Calculated properties

BaScSiF in P4/nmm by r2SCAN → density ρ 3.780 g/cm^3, average nearest-neighbor distance 2.697 angstrom, unit-cell parameter a 4.647 angstrom, unit-cell edge length c 9.332 angstrom, mean bond length between the Sc site and its 4 nearest neighbours 2.709 angstrom
antiperovskite Mn3HgN by HSE06 (remark: not the ground state) → net magnetization 2.42 μB/atom
Ti3Ru2Cu in P4/mmm by r2SCAN → ΔE_f -0.57 eV per atom
SrZn2Bi2 in P-3m1 by PBEsol → DOS within ~0.2 eV of E_F 0.077 states/eV per atom, second-order elastic constant C11 73.18 GPa, second-order elastic constant C12 29.16 GPa, second-order elastic constant C13 25.51 GPa, second-order elastic constant C33 61.11 GPa, second-order elastic constant C44 -10.90 GPa
ordered GeS0.5Te0.5 in R3m by LDA → volume 21.9 Å3/atom
AuRhS2 in R-3m by TASK → average electron effective mass 0.36 m0
BaRuNiAs2 in I-4m2 by AM05 → ΔE_f -0.64 eV per atom
HfAuAl in P-6m2 by GAM → DOS within ~0.2 eV of E_F 0.500 states/eV per atom, average Fermi velocity 4.978 10⁵ m/s, Drude plasma energy ħω_p averaged over directions 4.491 eV, bare in-plane plasma frequency ω_p,ab 3.803 eV, c-axis unscreened plasma energy 5.620 eV, bulk resistivity × MFP, directional mean 13.77 10⁻¹⁶ Ω m²
CeHI2 in P63/mmc by HSE12s → largest on-site spin moment 0.983 μB
InGa4PAs4 in Cm by PET-OMAD-S (machine-learned potential) → volume 23.2 Å3/atom
Ca2SbH in P4/nmm by LDA (remark: doubtful: the gap is so narrow that the bands may be inverted) → directionally averaged hole effective mass (harmonic mean) 0.403 m0
Hg4SSeTe2 in I-42m, ε_[110] = +2.4%, uniaxial by Stillinger-Weber (force field) → lowest optical-branch frequency at the BZ center (negative for an imaginary mode) 58.95 cm^-1
Cd3MgS3Te in P3m1 by PET-OMAD-S (machine-learned potential) → ΔE_f -0.73 eV per atom
ordered ZrAl0.5In0.5 in I4/mmm by r2SCAN → volume 20.6 Å3/atom
K2AuBr2Cl2 in Cmmm, (001) biaxial strain, ε = -1.5% by vdW-DF3-opt1 → DOS within ~0.2 eV of E_F 0.388 states/eV per atom, energy difference ΔE with respect to the unstrained lattice 1.754 meV per atom, avg. in-plane stress (+ = tension) -0.670 GPa
ordered Sr0.25Ca0.75S in P4/mmm, ε_[110] = -0.75%, uniaxial by PBEsol → static dielectric constant κ 12.2